Simulation summary

crystal & symmetry & case & theory & WF [eV] \\
\hline
Rh₂Al₅ & P6₃/mmc, no. 194 & (101̄0)-oriented surface, top layer Al, then 2 Rh & r2SCAN & 4.3 \\